Calculated properties

1. MgZn2SeTe2 (space group Imm2), +4.5% shear strain between [100] and [010]: MN15 computed VBM–CBM gap 3.45 eV
2. PbZrO3 (space group R3c): DFT-HSE06 computed VBM–CBM gap 4.07 eV
3. AlSb, (110)-plane biaxial strain: +1.5%, cell clamped out of plane: DFT-HSE06 computed VBM–CBM gap 1.72 eV [measured: unstrained AlSb (sphalerite, F-43m): band gap = 1.6 eV (298 K)]
4. VSb2 (space group I4/mcm): WC computed VBM–CBM gap 0.00 eV